1. ordered Mg0.5Cd0.5S (space group I-42d): HSE formation enthalpy -1.18 eV/atom
2. CsRb2NbSe3Te (space group Cm): HSE hole effective mass mh* harmonically averaged over directions 1.668 m_0
3. CaC2N2Se2 (space group C2/c): PET-OMat-S (machine-learned potential) formation enthalpy -0.33 eV/atom
4. ScTiIn (space group Cmcm): HISS calculated band-gap energy 0.00 eV
5. ZnS (space group P3m1), shear strain of +5.4% between the [0001] and [1-100] directions: MACE-MPA-0 (machine-learned potential) ΔE vs. the undeformed cell 4.865 meV atom⁻¹, shear component of the stress tensor 1.431 GPa
6. BaSr4N2O2 (space group C2/m): r²SCAN (remark: doubtful: two programs disagree under PBEsol) lattice parameter c 8.269 Å
7. SnHg2Zn2Te5 (space group R3m): HSE calculated smallest direct gap 0.753 eV
8. ZnSiN2 (space group R-3m): DFT-LDA (remark: doubtful: it includes the strain energy of another functional's geometry) formation enthalpy -0.67 eV/atom